DFT results

Crystal  Symmetry  Theory  Result  experiment
rhombohedral Ni3Ti2Zn2  R-3m, rhombohedral  DFT (r2SCAN)  3d orbital population per Ti atom (occupied states) 3.1; occupied Ti 3d band centre relative to EF -2.41 eV; 3d orbital population per Ni atom (occupied states) 8.8; occupied Ni 3d band centre relative to EF -2.59 eV; 3d orbital population per Zn atom (occupied states) 10; occupied Zn 3d band centre relative to EF -7.51 eV  -
orthorhombic CaPtSn  Pnma, orthorhombic  DFT (r2SCAN)  mean Bader effective charge QB of Ca 1.41 e; mean Bader effective charge QB of Pt -1.60 e; mean Bader effective charge QB of Sn 0.19 e  -
tetragonal AlSr4Zn  P4/mmm, tetragonal  DFT (r2SCAN)  elastic stiffness constant C11 40.6 GPa; elastic stiffness constant C12 8.6 GPa; elastic stiffness constant C13 12.3 GPa; elastic stiffness constant C33 28.5 GPa; elastic stiffness constant C44 13.2 GPa; elastic stiffness constant C66 17.3 GPa  -
LuAuAl  P-62m  DFT (r2SCAN)  G-modulus 48.7 GPa; elastic modulus 127 GPa; Poisson's ratio 0.31; mass per unit volume 11.2 g/cm^3; K 111 GPa; Ranganathan–Ostoja-Starzewski anisotropy index 1.0  -
SrCa2Pt2  P4/mbm  DFT (r2SCAN)  CIELAB lightness L* 76; a* coordinate in CIELAB color space -1; b* (CIELAB color) 4; C* (CIELAB color) 4  -
tetragonal La2Ni4RhSb3  P-4m2, tetragonal  DFT (r2SCAN)  electronic density of states at the Fermi level N(EF) 0.93 per eV per atom  -
rhombohedral Cl6Li2ScTl  R-3, rhombohedral  r2SCAN + SOC  energy separation of the spin-split valence bands 0.00 meV; α (VB spin splitting) 0.00 eV Å; CB split-off energy 0.16 eV; SOC-induced conduction-band spin splitting 0.00 meV; spin-splitting strength α in the conduction band 0.00 eV Å  -
Ca2Ir4Ge3Sb  P-4m2  DFT (r2SCAN)  imaginary part of the interband dielectric function at 0.5 eV 49; imaginary part of the interband dielectric function at 0.75 eV 43; imaginary part of the interband dielectric function at 1 eV 29; imaginary part of the interband dielectric function at 1.25 eV 25; imaginary part of the interband dielectric function at 1.5 eV 33; imaginary part of the interband dielectric function at 2 eV 15  -
LaCoZnGa2  P4/mmm  DFT (r2SCAN)  Re εr at 633 nm wavelength 5.8; ε″(633 nm) 20  -
tetragonal Cl8KNaTl2  I-4, tetragonal  r2SCAN+rVV10  calculated energy band gap 2.56 eV  -
ScAgAuIn  F-43m  DFT (r2SCAN)  G-modulus 28.3 GPa; elastic modulus 78.1 GPa; Poisson's ratio 0.38; mass per unit volume 10.1 g/cm^3; K 107 GPa; Ranganathan–Ostoja-Starzewski anisotropy index 7.9  -
orthorhombic barium tungsten oxide  Cmcm, orthorhombic  r2SCAN shifted to the HSE06 gap  refractive index na at 589 nm 2.23; index of refraction for b-polarized light (589 nm) 2.25; n (E ∥ c, λ = 589 nm) 2.36  BaWO4 (tetragonal, I41/a): refractive index = 1.8426 (single crystal, at 589 nm, in the basal plane, 298 K), refractive index = 1.8405 (single crystal, at 589 nm, along c, 298 K)